First-principles data

PBEsol run on ordered Ge0.5Si0.5O2 [P-6m2] (remark: doubtful) finished: hole mass (harmonic mean over directions) = 1.848 m_e
GLLB-SC run on ordered Mg0.75Cd0.25S [P-43m], -1.5% biaxial strain in the (111) plane finished: hole mass (harmonic mean over directions) = 0.713 m_e
PBEsol run on LaSc2S4I [P4/mmm] finished: hole mass (harmonic mean over directions) = 0.609 m_e, shear modulus (Hill average) = 14.51 GPa, Young's modulus (Hill average) = 39.97 GPa, elastic constant C11 = 88.82 GPa, elastic constant C12 = 56.06 GPa
PBE+D3(BJ) run on W2Mo2Se7Te [P3m1], +2% biaxial strain in the (0001) plane finished: hole mass (harmonic mean over directions) = 1.025 m_e, energy relative to the unstrained cell = 10.40 meV/atom, mean in-plane stress, positive in tension = 4.059 GPa
PBE+D3(BJ) run on Ca2PI [R-3m], -1.2% uniaxial strain along [11-20] finished: hole mass (harmonic mean over directions) = 0.661 m_e, energy relative to the unstrained cell = 0.859 meV/atom, uniaxial stress, positive in tension = -0.819 GPa
PBE run on Cs4PtNiH4 [P4/mmm] (remark: doubtful) finished: hole mass (harmonic mean over directions) = 3.377 m_e
PBE run on YTaO4 [I-4m2] finished: hole mass (harmonic mean over directions) = 2.782 m_e
PBEsol run on In2SbBr, freestanding sheet, on the lattice of In2SbCl (remark: doubtful) finished: hole mass (harmonic mean over directions) = 0.710 m_e